DFT results

compound & space group & method & mean force constant of Na (r2SCAN) [N/m] \\
\hline
ScNaS$_2$ & R$\bar{3}$m & r2SCAN, harmonic & 38 \\